DFT results

| compound | symmetry | case | functional | result |
|---|---|---|---|---|
| Ga2Ti2La | I4/mmm | - | rVV10 | mean density of states in a window of roughly ±0.2 eV centred on E_F 1.059 states/eV per atom; spin polarization near the Fermi level 7.40 %; maximum atom-resolved spin moment 0.673 μB |
| Mo3Ti | Cmcm | on the lattice of TiV3 | HSE06 hybrid DFT | mean density of states in a window of roughly ±0.2 eV centred on E_F 0.558 states/eV per atom |
| GaV2C | P63/mmc | +3% biaxial strain in the (0001) plane, other dimensions held | DFT (PBEsol) | mean density of states in a window of roughly ±0.2 eV centred on E_F 0.581 states/eV per atom; ΔE vs. the undeformed cell 26.96 meV/atom; mean in-plane stress (negative in compression) 11.67 GPa |
| Hg3La2Ca | P4/mmm | - | BEEF-vdW | mean density of states in a window of roughly ±0.2 eV centred on E_F 1.049 states/eV per atom |
| WRuN | C2/m | - | BLYP | mean density of states in a window of roughly ±0.2 eV centred on E_F 0.584 states/eV per atom |
| MgTi | P4/nmm | - | GAM | mean density of states in a window of roughly ±0.2 eV centred on E_F 0.600 states/eV per atom |
| NbFe4Au | F-43m | - | HISS | mean density of states in a window of roughly ±0.2 eV centred on E_F 0.296 states/eV per atom; spin polarization near the Fermi level 19.02 %; maximum atom-resolved spin moment 3.145 μB |
| CuAsTe | P-3m1 | - | optPBE-vdW | mean density of states in a window of roughly ±0.2 eV centred on E_F 0.355 states/eV per atom |
| AlAuBaGe2 | I4mm | - | DFT-LDA | mean density of states in a window of roughly ±0.2 eV centred on E_F 0.346 states/eV per atom |
| CuPt2Si | P4/mmm | on the lattice of Rh2CuSi | sX-LDA | mean density of states in a window of roughly ±0.2 eV centred on E_F 0.277 states/eV per atom; mean Fermi velocity ⟨v_F⟩ 8.050 10⁵ m/s |
| RuYLa2Ca | P4/mmm | on the lattice of SrLa2YRu | HISS+SOC | mean density of states in a window of roughly ±0.2 eV centred on E_F 0.794 states/eV per atom |
| Au2Pd3Ba | P6/mmm | - | MS-B86bl | mean density of states in a window of roughly ±0.2 eV centred on E_F 0.689 states/eV per atom |